CaSrO2 in P4/mmm, tetragonal, lattice parameters set to CaCdO2 values by PBEsol -> lowest zone-centre optic mode frequency (negative when imaginary) 135.9 cm⁻¹